Calculated properties

DFT-PBE gives RbKH2In2B2P4O18 [P1] a formation enthalpy of -2.12 eV atom⁻¹.

r2SCAN+D3(BJ)-ATM predicts that 6H-ZnS (remark: doubtful: it includes the strain energy of another functional's geometry) has a formation enthalpy of -1.02 eV atom⁻¹. As measured, ZnS (β, F-43m) has a formation enthalpy of -203 kJ/mol.

DFT-PBE gives Mg4Zn4TeSe7 [Pm] a volume per atom of 26.0 Å³/atom.

DFT-PBE gives the (001) surface of rock-salt InP [Fm-3m] (8.2 Å film) an E_vac − EF of 4.80 eV. When InP (zincblende, F-43m) is measured, the work function is 4.65 eV (5e+15 carriers per cm³, 300 K, n-type, photoemission).